Calculated properties

Calculations on Zr on In's site in bixbyite In2O3 (Ia-3) (in its lowest form at each charge) with HSE06 (remark: not checked against measurements) yield a trace of the relaxation volume tensor for q = +1, E_F at the VBM of -0.6 Å^3, a relaxation volume in charge state +1 with the Fermi level at the conduction band minimum of 5.3 Å^3, a minimum dE_f/dε over defect orientations for biaxial tensile strain in the (001) plane, q = +1, E_F at the VBM of 0 meV/%, a largest (most positive) strain derivative of the formation energy among defect orientations, (001) biaxial tension, charge state +1, Fermi level at the valence band maximum of 12 meV/%, a minimum ∂E_form/∂ε over orientations, uniaxial tension along [110] with lateral relaxation, charge state +1, Fermi level at E_v of -3 meV/% and a max ∂E_form/∂ε for [110] uniaxial stress, tension positive, maximum taken over orientations, charge state q = +1, ε_F = VBM of 9 meV/%.
Calculations on a vacancy of C in rock-salt TaC (Fm-3m) with RPBE (remark: not checked against measurements) yield a relaxation volume of -1.4 Å^3, a dE_f/dε for biaxial strain in the (001) plane, tension positive of 43 meV/% and a ∂E_form/∂ε for [100] uniaxial loading with free lateral relaxation, tensile strain positive of 18 meV/%.
Calculations on F on O's site next to a vacancy of Al in alpha-Al2O3 (R-3c) (in its lowest form at each charge) with r2SCAN (remark: not checked against measurements) yield a trace of the relaxation volume tensor for q = -2, E_F at the VBM of 4.3 Å^3, a relaxation volume in charge state -2 with the Fermi level at the conduction band minimum of -11.6 Å^3, a ∂E^f/∂ε_biax, (001) plane, tensile ε > 0, q = -2, E_F = VBM of -198 meV/%, a minimum ∂E_form/∂ε over orientations, uniaxial tension along [100] with lateral relaxation, charge state -2, Fermi level at E_v of -78 meV/% and a max ∂E_form/∂ε for [100] uniaxial stress, tension positive, maximum taken over orientations, charge state q = -2, ε_F = VBM of -60 meV/%.
With HSE06, we obtain for Ge on La's site next to a vacancy of O in hexagonal La2O3 (P-3m1) (in its lowest form at each charge) (remark: not checked against measurements) a trace of the relaxation volume tensor for q = -1, E_F at the VBM of 6.9 Å^3, a relaxation volume in charge state -1 with the Fermi level at the conduction band minimum of 6.0 Å^3, a ∂E^f/∂ε_biax, (001) plane, tensile ε > 0, q = -1, E_F = VBM of -61 meV/%, a minimum ∂E_form/∂ε over orientations, uniaxial tension along [100] with lateral relaxation, charge state -1, Fermi level at E_v of -24 meV/% and a max ∂E_form/∂ε for [100] uniaxial stress, tension positive, maximum taken over orientations, charge state q = -1, ε_F = VBM of -2 meV/%.
With r2SCAN, we obtain for a Na interstitial (Na_i) in zincite (zinc monoxide) (in the energetically most favorable arrangement on its migration route) (remark: a rival form or path lies close; not checked against measurements) a trace of the relaxation volume tensor for q = +1, E_F at the VBM of 10.8 Å^3 and a relaxation volume in charge state +1 with the Fermi level at the conduction band minimum of 12.5 Å^3.
With r2SCAN, we obtain for off-center N on Mo's site in molybdenum (Im-3m, cubic) a ΔV_rel, 216-site supercell of -3.1 Å^3, a d_min(defect–Mo) of 2.03 Å, an off-center displacement of the N defect atom of 1.37 Å and a Q_Bader(N), defect atom of -1.41 e.
Calculations on a Ge-on-Si substitution (Ge_Si) in α-moly disilicide with RPBE (remark: not checked against measurements) yield a relaxation volume of 2.7 Å^3, a dE_f/dε for biaxial strain in the (001) plane, tension positive of -49 meV/% and a ∂E_form/∂ε for [100] uniaxial loading with free lateral relaxation, tensile strain positive of -18 meV/%.
Calculations on a N interstitial (N_i) in Al5Mo (R-3c, rhombohedral) with r2SCAN yield a ΔV_rel, 192-site supercell of 7.4 Å^3 and a d_min(defect–Al) of 1.86 Å.
Calculations on Mg on Hf's site next to N on O's site in monoclinic HfO2 (P21/c) (in its lowest form at each charge) with HSE06 (remark: not checked against measurements) yield a relaxation volume ΔV_rel of the 0 charge state of 0.6 Å^3.
Calculations on a complex of an O-on-As substitution and a H interstitial (O_As–H_i) in zincblende gallium monoarsenide (F-43m, cubic) (most stable geometry for each charge state) with DD-r2SCAN yield a trace of the relaxation volume tensor for q = +2, E_F at the VBM of 9.7 Å^3, a relaxation volume in charge state +2 with the Fermi level at the conduction band minimum of 46.0 Å^3, a minimum dE_f/dε over defect orientations for biaxial tensile strain in the (001) plane, q = +2, E_F at the VBM of -80 meV/%, a largest (most positive) strain derivative of the formation energy among defect orientations, (001) biaxial tension, charge state +2, Fermi level at the valence band maximum of 4 meV/%, a minimum ∂E_form/∂ε over orientations, uniaxial tension along [110] with lateral relaxation, charge state +2, Fermi level at E_v of -42 meV/% and a max ∂E_form/∂ε for [110] uniaxial stress, tension positive, maximum taken over orientations, charge state q = +2, ε_F = VBM of 40 meV/%.
With r2SCAN, we obtain for H trapped at a vacancy in columbium (Im-3m, cubic) (hydrogen with 5 Nb in its first coordination shell) (remark: rough, from a coarse k-mesh) a relaxation volume of -6.5 Å^3.
Calculations on a Nb substitutional (Nb_Au) in gold (Fm-3m, cubic) with r2SCAN (remark: its electronic state is unsure) yield a ΔV_rel, 216-site supercell of 0.6 Å^3, a d_min(defect–Au) of 2.88 Å and a Q_Bader(Nb), defect atom of 1.56 e.
With HSE06, we obtain for a H interstitial (H_i) in cubic yttrium sesquioxide (Ia-3, cubic) (most stable geometry for each charge state) (remark: not checked against measurements) a trace of the relaxation volume tensor for q = +1, E_F at the VBM of 2.7 Å^3, a relaxation volume in charge state +1 with the Fermi level at the conduction band minimum of 7.3 Å^3, a minimum dE_f/dε over defect orientations for biaxial tensile strain in the (001) plane, q = +1, E_F at the VBM of -46 meV/%, a largest (most positive) strain derivative of the formation energy among defect orientations, (001) biaxial tension, charge state +1, Fermi level at the valence band maximum of 15 meV/%, a minimum ∂E_form/∂ε over orientations, uniaxial tension along [110] with lateral relaxation, charge state +1, Fermi level at E_v of -28 meV/% and a max ∂E_form/∂ε for [110] uniaxial stress, tension positive, maximum taken over orientations, charge state q = +1, ε_F = VBM of 17 meV/%.
Calculations on a F interstitial (F_i) in copper (Fm-3m, cubic) with r2SCAN (remark: another form has nearly the same energy) yield a ΔV_rel, 216-site supercell of 17.1 Å^3, a d_min(defect–Cu) of 1.93 Å and a Q_Bader(F), defect atom of -0.76 e.
Calculations on a Fe interstitial (Fe_i) in wurtzite gallium mononitride (P6_3mc, hexagonal) (in the energetically most favorable arrangement on its migration route) with HSE06 (remark: not checked against measurements) yield a trace of the relaxation volume tensor for q = +2, E_F at the VBM of 13.7 Å^3 and a relaxation volume in charge state +2 with the Fermi level at the conduction band minimum of 25.9 Å^3.
Calculations on a complex of a H interstitial and an O interstitial (H_i–O_i) in beta-gallium sesquioxide (C2/m, monoclinic) (most stable geometry for each charge state) with DD-r2SCAN (remark: not checked against measurements) yield a trace of the relaxation volume tensor for q = -1, E_F at the VBM of 15.5 Å^3, a relaxation volume in charge state -1 with the Fermi level at the conduction band minimum of 8.3 Å^3, a ∂E^f/∂ε_biax, (001) plane, tensile ε > 0, q = -1, E_F = VBM of -300 meV/% and a dE_f/dε (uniaxial stress ∥ [100], tensile ε > 0, q = -1, E_F = E_VBM) of -74 meV/%.
With r2SCAN, we obtain for a Nb substitutional (Nb_Ag) in metallic silver (Fm-3m, cubic) (remark: it's magnetic in only some functionals) a ΔV_rel, 216-site supercell of 2.5 Å^3, a d_min(defect–Ag) of 2.91 Å, a Q_Bader(Nb), defect atom of 1.07 e and a m_loc(Nb defect), sign relative to the total moment of the cell of 1.61 μ_B.
With HSE06, we obtain for interstitial Au in 3C-SiC (F-43m) (in the lowest form on its migration path) (remark: not checked against measurements) a trace of the relaxation volume tensor for q = +1, E_F at the VBM of 17.2 Å^3 and a relaxation volume in charge state +1 with the Fermi level at the conduction band minimum of 16.8 Å^3.
Calculations on a Hf substitutional (Hf_W) in wolfram (Im-3m, cubic) with r2SCAN yield a ΔV_rel, 216-site supercell of 3.7 Å^3, a d_min(defect–W) of 2.79 Å and a Q_Bader(Hf), defect atom of 1.30 e.
With r2SCAN, we obtain for a complex of a vacant O site and a H interstitial (Va_O–H_i) in monoclinic zirconium(IV) oxide (most stable geometry for each charge state) (remark: not checked against measurements) a trace of the relaxation volume tensor for q = -1, E_F at the VBM of 2.4 Å^3, a relaxation volume in charge state -1 with the Fermi level at the conduction band minimum of 2.2 Å^3, a ∂E^f/∂ε_biax, (001) plane, tensile ε > 0, q = -1, E_F = VBM of -67 meV/% and a dE_f/dε (uniaxial stress ∥ [100], tensile ε > 0, q = -1, E_F = E_VBM) of -81 meV/%.
With r2SCAN, we obtain for a Li-on-Al substitution (Li_Al) in θ-copper dialuminide (remark: not checked against measurements) a relaxation volume of 0.1 Å^3, a dE_f/dε for biaxial strain in the (001) plane, tension positive of -21 meV/% and a ∂E_form/∂ε for [100] uniaxial loading with free lateral relaxation, tensile strain positive of -7 meV/%.
With r2SCAN, we obtain for Os on Ga's site in InGaZnO4 (P2/m) (with its cations ordered, in its lowest form at each charge) (remark: the spin is unsure; not checked against measurements) a trace of the relaxation volume tensor for q = +1, E_F at the VBM of 7.2 Å^3, a relaxation volume in charge state +1 with the Fermi level at the conduction band minimum of 10.4 Å^3, a ∂E^f/∂ε_biax, (001) plane, tensile ε > 0, q = +1, E_F = VBM of 11 meV/% and a dE_f/dε (uniaxial stress ∥ [100], tensile ε > 0, q = +1, E_F = E_VBM) of 5 meV/%.
Calculations on a Pt-on-Ni substitution (Pt_Ni) in CaF2-type nickel disilicide with PBEsol (remark: not checked against measurements) yield a relaxation volume of 9.0 Å^3, a dE_f/dε for biaxial strain in the (001) plane, tension positive of -52 meV/% and a ∂E_form/∂ε for [100] uniaxial loading with free lateral relaxation, tensile strain positive of -15 meV/%.
With r2SCAN, we obtain for a vacant Si site (Va_Si) in β-trisilicon tetranitride (most stable geometry for each charge state) (remark: not checked against measurements) a relaxation volume ΔV_rel of the 0 charge state of -1.3 Å^3.
With PBEsol, we obtain for N on C's site next to a vacancy of C in C (Fd-3m) (in the lowest form on its migration path) (remark: the same calculation in r2SCAN missed its lab check) a relaxation volume ΔV_rel of the 0 charge state of -0.4 Å^3.
Calculations on a N interstitial (N_i) in zirconium trialuminide (I4/mmm, tetragonal) (D0_23 structure) with r2SCAN (remark: another form has nearly the same energy) yield a ΔV_rel, 200-site supercell of 5.3 Å^3, a d_min(defect–Al) of 2.00 Å and a Q_Bader(N), defect atom of -2.75 e.
With r2SCAN, we obtain for a Zn substitutional (Zn_Ru) in hcp elemental ruthenium (P6_3/mmc, hexagonal) (remark: the same calculation in PBEsol missed its lab check) a relaxation volume of 0.3 Å^3, a dE_f/dε for biaxial strain in the (001) plane, tension positive of 20 meV/% and a ∂E_form/∂ε for [100] uniaxial loading with free lateral relaxation, tensile strain positive of 7 meV/%.
Calculations on a N substitutional (N_Ge) in germanium-I (most stable geometry for each charge state) with HSE06 yield a trace of the relaxation volume tensor for q = +1, E_F at the VBM of -25.4 Å^3, a relaxation volume in charge state +1 with the Fermi level at the conduction band minimum of -17.2 Å^3, a ∂E^f/∂ε_biax, (001) plane, tensile ε > 0, q = +1, E_F = VBM of 149 meV/% and a dE_f/dε (uniaxial stress ∥ [110], tensile ε > 0, q = +1, E_F = E_VBM) of 73 meV/%.
Calculations on an Ag interstitial (Ag_i) in quartz (silicon(IV) oxide) (P3_221, trigonal) (most stable geometry for each charge state) with DD-r2SCAN (remark: not checked against measurements) yield a trace of the relaxation volume tensor for q = +1, E_F at the VBM of 20.5 Å^3, a relaxation volume in charge state +1 with the Fermi level at the conduction band minimum of 41.2 Å^3, a ∂E^f/∂ε_biax, (001) plane, tensile ε > 0, q = +1, E_F = VBM of -104 meV/%, a minimum ∂E_form/∂ε over orientations, uniaxial tension along [100] with lateral relaxation, charge state +1, Fermi level at E_v of -64 meV/% and a max ∂E_form/∂ε for [100] uniaxial stress, tension positive, maximum taken over orientations, charge state q = +1, ε_F = VBM of -6 meV/%.
With DD-r2SCAN, we obtain for interstitial Ta in diamond cubic Si (Fd-3m) (in its lowest form at each charge) (remark: the spin is unsure) a trace of the relaxation volume tensor for q = +1, E_F at the VBM of 9.0 Å^3, a relaxation volume in charge state +1 with the Fermi level at the conduction band minimum of 6.2 Å^3, a ∂E^f/∂ε_biax, (001) plane, tensile ε > 0, q = +1, E_F = VBM of -70 meV/% and a dE_f/dε (uniaxial stress ∥ [110], tensile ε > 0, q = +1, E_F = E_VBM) of -33 meV/%.
With r2SCAN, we obtain for migration of the H interstitial in dipalladium silicide (P-62m, hexagonal) (highest-energy TS for 3D migration, H coordination: 2 Pd + 1 Si) (remark: rough, from a coarse k-mesh) a relaxation volume of 5.7 Å^3.
Calculations on an oxygen–silicon divacancy (Va_O–Va_Si) in hafnon (hafnium(IV) silicate) (most stable geometry for each charge state) with HSE06 (remark: not checked against measurements) yield a trace of the relaxation volume tensor for q = -3, E_F at the VBM of 8.7 Å^3 and a relaxation volume in charge state -3 with the Fermi level at the conduction band minimum of -3.2 Å^3.